## Pd5AuIn4 (P4/mmm)
MACE-MPA-0 (machine-learned potential) results
minimum optical phonon frequency ω$_{min}$ at the Γ point (imaginary modes negative): 37.82 cm⁻¹

## TaWNiAl5 (Pmm2)
MACE-MPA-0 (machine-learned potential) results
minimum optical phonon frequency ω$_{min}$ at the Γ point (imaginary modes negative): 95.80 cm⁻¹

## Sn$_4$CuAuPd$_2$ (P-3m1)
HSE06 results
minimum optical phonon frequency ω$_{min}$ at the Γ point (imaginary modes negative): 58.85 cm⁻¹

## CO$_2$ (P4$_2$/mnm), at 0.5 GPa
r²SCAN+D3(BJ) results
minimum optical phonon frequency ω$_{min}$ at the Γ point (imaginary modes negative): 111.3 cm⁻¹

## CuTi$_6$P$_2$ (P-62m)
r2SCAN results
minimum optical phonon frequency ω$_{min}$ at the Γ point (imaginary modes negative): 157.6 cm⁻¹

## GaMnB (Cmmm)
PBEsol results
minimum optical phonon frequency ω$_{min}$ at the Γ point (imaginary modes negative): 67.46 cm⁻¹

## FeLiS$_2$ (I-42d)
PET-OMat-S (machine-learned potential) results
minimum optical phonon frequency ω$_{min}$ at the Γ point (imaginary modes negative): 89.47 cm⁻¹

## ZnGeN$_2$ (R3m)
PBEsol results
minimum optical phonon frequency ω$_{min}$ at the Γ point (imaginary modes negative): 119.2 cm⁻¹

## InFe$_2$N (P6$_3$/mmc)
PBEsol results
minimum optical phonon frequency ω$_{min}$ at the Γ point (imaginary modes negative): 67.35 cm⁻¹

## MnPt5Ga4 (P4/mmm)
r2SCAN results
minimum optical phonon frequency ω$_{min}$ at the Γ point (imaginary modes negative): 26.54 cm⁻¹

## VRh6In (P4/mmm)
MACE-MPA-0 (machine-learned potential) results
minimum optical phonon frequency ω$_{min}$ at the Γ point (imaginary modes negative): 96.82 cm⁻¹

## Zn$_3$CdS$_2$Se$_2$ (Pmm2)
PBEsol results
minimum optical phonon frequency ω$_{min}$ at the Γ point (imaginary modes negative): 47.54 cm⁻¹

## Zn$_2$Ta$_2$C (R-3m)
PBEsol results
minimum optical phonon frequency ω$_{min}$ at the Γ point (imaginary modes negative): 74.40 cm⁻¹

## C$_3$H$_{12}$GaN (R3m), at 4 GPa
rVV10 results
minimum optical phonon frequency ω$_{min}$ at the Γ point (imaginary modes negative): -212.7 cm⁻¹

## Ag$_4$RbFr$_3$ (Pmmm)
HSE06 results
minimum optical phonon frequency ω$_{min}$ at the Γ point (imaginary modes negative): 17.02 cm⁻¹

## KRbGeF$_6$ (P312)
PET-MAD-S 1.6 (machine-learned potential) results
minimum optical phonon frequency ω$_{min}$ at the Γ point (imaginary modes negative): -36.94 cm⁻¹